DFT results

Zn3In2Ge3N8 in Pm, neutral N vacancy (site 2 of 8), 32-atom cell, from the pure elements by MACE-MPA-0 (machine-learned potential) => E_f 2.15 eV
trigonal Sc6WSb2 in P31m, #157, Sb_{Sc}⁰ defect (12-fold site), 27-atom supercell, referenced to the pure elements by AM05 (remark: doubtful: it includes the strain energy of another functional's geometry) => E_f 0.52 eV
trigonal sodium hexafluorostannate(IV) in P-31m, #162, Sn_{Na}⁰ defect, 27-atom supercell, referenced to the pure elements by DFT-LDA (remark: doubtful: it includes the strain energy of another functional's geometry) => E_f 4.34 eV
Al5PSb4 in I-4, neutral Al vacancy (next to 4 Sb), 40-atom cell, from the pure elements by DFT (r2SCAN) (remark: doubtful) => E_f 3.13 eV
portlandite CaH2O2, Li_{i}⁰ defect, 70-atom supercell, referenced to the pure elements by hybrid DFT (HSE06) (remark: doubtful: it includes the strain energy of another functional's geometry) => E_f 1.49 eV
Ta2NbIn2S6 in C2, neutral In vacancy, 33-atom cell, from the pure elements by DFT (PBEsol) => E_f 0.18 eV
monoclinic CrAuSe4 in P2/m, #10, V_{Au}⁰ defect, 24-atom supercell, referenced to the pure elements by DFT (r2SCAN) => E_f 1.82 eV
orthorhombic CrCoB in Fmmm, #69, Co_{Cr}⁰ defect, 36-atom supercell, referenced to the pure elements by BEEF-vdW (remark: doubtful: it includes the strain energy of another functional's geometry) => E_f 0.11 eV
monoclinic Cd6S2Se3Te in Pm, #6, S_{Se}⁰ defect (site 3 of 3), 24-atom supercell, referenced to the pure elements by SCAN (remark: doubtful: it includes the strain energy of another functional's geometry) => E_f -0.10 eV
orthorhombic MgZn2S3 in Cmc21, #36, V_{Zn}⁰ defect, 48-atom supercell, referenced to the pure elements by DFT (PBEsol) (remark: doubtful) => E_f 4.49 eV
rhombohedral Y2Sc2GaN5 in R3m, #160, N_{i}⁰ defect, 30-atom supercell, referenced to the pure elements by mBEEF (remark: doubtful: it includes the strain energy of another functional's geometry) => E_f 2.42 eV
orthorhombic ordered TaW0.75Mo0.25 in Pmmm, #47, V_{Ta}⁰ defect (next to 8 W), 32-atom supercell, referenced to the pure elements by DFT (PBEsol) => E_f 5.04 eV